monoclinic RbSrGeCl5 (C2/c, monoclinic) by DFT-HSE06 => computed min. direct gap 4.91 eV, computed SOC-corrected band gap 4.88 eV
orthorhombic La3Fe2Cr2CmO12 (Pmm2, orthorhombic) by DFT-HSE06 => computed min. direct gap 3.59 eV, computed SOC-corrected band gap 3.53 eV
benitoite-type KMgP3O9 by GW (G0W0 from r2SCAN) => computed min. direct gap 9.15 eV, quasiparticle weight at the valence band maximum 0.82, QP weight at the CBM 0.88
triclinic C16H16BrNO2 (P-1, triclinic) by r2SCAN+rVV10 => computed min. direct gap 3.36 eV